DFT results

Compound & Symmetry & Method & Pu 5f PDOS per atom integrated over occupied states & Centre of gravity of the occupied Pu 5f states with respect to the top of the valence band [eV] & Br 4p PDOS per atom integrated over occupied states & Centre of gravity of the occupied Br 4p states with respect to the top of the valence band [eV] \\
\hline
TlCuPuBr5 & C2/c & r²SCAN+U & 5.3 & -1.39 & 5.4 & -3.09 \\